Computed values

Zr on BeTe(110)
functional: r2SCAN with HSE06 band edges
remark: this method failed a lab check: a barrier's change between two contacts on one III–V crystal; this method failed a lab check: a barrier's change between two nitrides or other such compounds on Si or Ge
n-type barrier height: 1.29 eV
p-type barrier height: 1.12 eV

Pm-3m Fe4N(100) on P4/nmm NdSF(001)
functional: r2SCAN+rVV10 with HSE06 band edges
remark: this method failed a lab check: a barrier's change between two metals on one substrate; 4f levels left out
n-type barrier height: -0.0828 eV
p-type barrier height: 2.14 eV

Im-3m Li(111) contact on Pn-3m SiC2N4(111)
functional: r2SCAN+rVV10 with HSE06 band edges
remark: this method failed a lab check: a barrier's change between two metals on one substrate
n-type barrier height: 1.30 eV
p-type barrier height: 4.26 eV

Fm-3m Ag(100) on R-3m Ca2AsI(10-14), fit 3
functional: r2SCAN+rVV10 with HSE06 band edges
remark: this method failed a lab check: a barrier's change between two metals on one substrate
n-type barrier height: 1.01 eV
p-type barrier height: 1.09 eV

Fm-3m Al(111) contact on P2/c YTaO4(001)
functional: r2SCAN+rVV10 with HSE06 band edges
remark: this method failed a lab check: a barrier's change between two metals on one substrate
n-type barrier height: 0.877 eV
p-type barrier height: 4.76 eV

monolayer Sb2Te3 on PdTe2
functional: r2SCAN+rVV10 with HSE06 band edges
remark: this method failed a lab check: a barrier's change between two contacts, against spectra
n-type barrier height: 0.0971 eV
p-type barrier height: 0.637 eV

P4/mmm Sr2Nb5O9(001) contact on R-3m AgInO2(01-12)
functional: r2SCAN+rVV10 with HSE06 band edges
remark: this method failed a lab check: a barrier's change between two metals on one substrate
n-type barrier height: -0.418 eV
p-type barrier height: 2.04 eV

R32 Ni3Se2(10-11) contact on P63/mmc BaAgSb(10-10)
functional: r2SCAN+rVV10 with HSE06 band edges
remark: this method failed a lab check: a barrier's change between two metals on one substrate
n-type barrier height: 0.675 eV
p-type barrier height: -0.320 eV